Computed values

With r2SCAN, we obtain for HfNbN2 (Pbcm, no. 57) a resistivity–mean free path product along the worst axis of 68.8 ×10⁻¹⁶ Ω m².

With r2SCAN, we obtain for LiSr2Fe2N3 (C2/c) an elastic constant C44 of 42.2 GPa, an elastic constant C55 of 56.9 GPa, an elastic constant C66 of 50.9 GPa, an elastic constant C15 of -12.9 GPa, an elastic constant C25 of 5.2 GPa and an elastic constant C35 of -2.5 GPa.

With r2SCAN, we obtain for Ga2CrNpO8 (Cmmm, no. 65) a NN Cr–O separation of 1.88 Å, a NN Ga–O separation of 1.96 Å and a NN Np–O separation of 2.02 Å.

Calculations on PdAu2Ga6 (Immm, no. 71) with r2SCAN yield a mean atomic volume of 18.4 Å³ per atom.